{"formula": "tetragonal P4mm BaTiO3 (001) grown on a SrO-terminated SrRuO3(001) bottom electrode and capped with an Ir(001) top electrode, in short circuit", "case": "17-cation-plane film with TiO2 terminations, cubic-perovskite SrRuO3 and fcc Ir matched to the film in-plane lattice, sharp interfaces, single domain, P pointing toward the bottom interface", "xc": "RPBE on r2SCAN+rVV10 geometries", "remark": "the same calculation in HSE06 missed its lab check; sensitive to spin; a band edge is near the Fermi level in r2SCAN+rVV10, so carriers may spill into the film", "electron Schottky barrier height with polarization pointing away from the interface [eV]": 0.34, "EC − EF at the interface that the polarisation points towards [eV]": 0.04, "hole barrier Φh at the interface with negative bound polarization charge [eV]": 1.56, "EF − EV at the interface that the polarisation points towards [eV]": 1.86}
{"formula": "a shorted capacitor of wurtzite Zn0.67Mg0.33O (0001) between Zr(0001) electrodes", "case": "8 cation planes thick, ordered alloy with zigzag chains of the rarer cation, hcp Zr strained to fit the film, single domain", "xc": "HSE06 band edges on the r2SCAN+rVV10 line-up", "remark": "this method missed its lab check; an interface reacted; carriers spilled into the film in r2SCAN+rVV10, so barriers and fields reflect a pinned band edge, not the interface", "electron Schottky barrier height with polarization pointing away from the interface [eV]": -0.54, "EC − EF at the interface that the polarisation points towards [eV]": 0.41, "hole barrier Φh at the interface with negative bound polarization charge [eV]": 3.97, "EF − EV at the interface that the polarisation points towards [eV]": 3.02}
{"formula": "shorted metal/Al0.86B0.14N/metal structure ((0001)-oriented wurtzite film, Ru(0001) electrodes)", "case": "t = 8 cation layers, cation-ordered alloy (minority species in zigzag chains), Ru (hcp) strained to lattice-match the film, monodomain state", "xc": "r2SCAN+rVV10", "remark": "the same calculation in HSE06 missed its lab check; an interface reacted", "electron Schottky barrier height with polarization pointing away from the interface [eV]": 2.92, "EC − EF at the interface that the polarisation points towards [eV]": 3.56, "hole barrier Φh at the interface with negative bound polarization charge [eV]": 2.26, "EF − EV at the interface that the polarisation points towards [eV]": 1.61}
{"formula": "shorted metal-ferroelectric-metal structure of Pca2_1 Hf0.5Zr0.5O2(111) with Ru(0001) as top and bottom electrodes", "case": "6 cation planes thick, ordered alloy, hcp Ru strained to fit the film, abrupt single-domain model, polarization counted from cubic fluorite, with Zr in place of all the outermost cations at its top interface, polarized away from the top interface", "xc": "HSE06 band edges on the r2SCAN+rVV10 line-up", "remark": "this method missed its lab check", "electron Schottky barrier height with polarization pointing away from the interface [eV]": 2.25, "EC − EF at the interface that the polarisation points towards [eV]": 2.44, "hole barrier Φh at the interface with negative bound polarization charge [eV]": 3.50, "EF − EV at the interface that the polarisation points towards [eV]": 3.30}